Task: estimate the r2SCAN+rVV10 result for a (10-11) slab of skutterudite Ir2Se3Sn3.
Answer: electron work function 4.58 eV

Task: estimate the r2SCAN result for a (10-10) slab of C3SiZr4 in P63/mmc, hexagonal.
Answer: electron work function 3.28 eV